Computed values

| crystal | space group | system | method | result |
|---|---|---|---|---|
| InBGaAl2As5 | R3m | - | PET-OMat-S (machine-learned potential) | volume 23 Å³/atom |
| TiSiO4 | Cmmm | - | LDA | calculated minimum vertical band gap 1.061 eV |
| ordered Sn0.5Si0.5O2 | P2_1/c | - | HSE06@PBE | calculated minimum vertical band gap 3.851 eV |
| ordered In0.75Al0.25P | Cm | -0.8% [001] uniaxial strain | PBE | ΔE vs. the undeformed cell 0.530 meV per atom; σ (uniaxial, tension positive) -0.740 GPa |